At the HSE06 level, F-site O (O_F) in platinum tetrafluoride in No. 43 (on the 16b lattice site at 0.12, 0.09, 0.26) shows a (0/1-) thermodynamic transition level above the valence band edge of 2.62 eV and a (0/1-) thermodynamic transition level below the conduction band edge of 0.81 eV.